DFT results

Calculations on a (100) slab of γ-magnesium orthosilicate with r2SCAN yield an ionization potential of 7.7 eV.
Calculations on BiNb3S6 in P6322 (temperature: 300) with Boltzmann equation in r²SCAN yield a mean width of the phonons, as a share of their frequency, in r2SCAN at 300 K of 0.7 % and a share of the lattice thermal conductivity that is tunnelling between modes at 300 K by the Boltzmann equation in r2SCAN of 2.60 %.
With HSE06, we obtain for KHf$_{2}$Pt$_{2}$BiSb$_{2}$ in P3m1 a computed band gap of 0.4 eV.
Calculations on DyZrNS2 in C2/m (gap: G0W0, wavelength: 589, thickness: 500) with r²SCAN with independent particles and G0W0's gap, where absorption reaches 1 per μm (remark: 0.66 eV above the gap) yield a photon energy at which absorption reaches 1 per μm of 3.16 eV.
With HSE06, we obtain for Cs$_{2}$ZnSnTe$_{4}$ in Cc a computed band gap of 1.3 eV.
With Boltzmann equation in the hybrid HSE06, we obtain for CaZr$_{2}$Ge$_{2}$O$_{6}$(BO$_{3}$)$_{2}$ in R-3 (temperature: 300) a mean lattice thermal conductivity at 300 K by the Boltzmann equation in HSE06 of 7.87 W/(m K), a lattice thermal conductivity in HSE06 at 300 K in the worst direction of 4.30 W/(m K), a ratio of the best direction's lattice thermal conductivity to the worst's at 300 K by the Boltzmann equation in HSE06 of 2.25, a mean width of the phonons, as a share of their frequency, at 300 K by the Boltzmann equation in HSE06 of 1.40 % and a share of the lattice thermal conductivity that is tunnelling between modes at 300 K by the Boltzmann equation in HSE06 of 5.96 %.
Calculations on a (100) slab of ordered Mg$_{0.25}$Cd$_{0.5}$Zn$_{0.25}$As in P2$_{1}$ with r2SCAN yield a surface energy of 0.6 J/m².
With HSE06, we obtain for MgGa4Al7Nb3O24 in Cm a computed band gap of 2.1 eV.